First-principles data

compound  symmetry  system  functional  remark  result
Bi₅SbTe₄S₅  Cm, #8  -  r²SCAN+D4  doubtful: it includes the strain energy of another functional's geometry  excess enthalpy over a mechanical mixture of Cm Bi₅SbTe₉ and Cm Bi₅SbS₉ 23.07 meV atom⁻¹
Y5SiSe4  I4/m  -  MS1  -  calculated VBM–CBM gap 0.00 eV
ScRuIn(10-10) slab  P-62m, #189  4.4 Å film  DFT-r2SCAN  -  vacuum work function 3.98 eV
UHg2  P6/mmm  (10-11) surface, 9.8 Å film  MS-B86bl  -  vacuum work function 3.76 eV
Mg₂TeO₅  C2/c, #15  substitutional Sb on the Mg site (SbMg), 1 in 12  DFT-HSE06  -  cell parameter a 10.62 Å; lattice constant b 5.216 Å; lattice parameter c 7.215 Å; average distance from the impurity site to the 6 nearest atoms 2.269 Å; ΔV_atom/V_atom 3.736 %
Cs₂NbCl₄I₂(100) slab  I4/mmm, #139  11.6 Å film  DFT-HSE06  -  DOS within ~0.2 eV of E_F 0.571 states/eV per atom
Pt₅GeP  P4/mmm, #123  -  HSEsol  -  mean atomic volume 14.8 Å^3/atom
ordered Cs₀.₆Rb₀.₄I  -  (100) thin film, about 8 Å thick ({211} on the underlying cubic axes), with Na for the outermost Cs  sX-LDA  -  calculated VBM–CBM gap 4.17 eV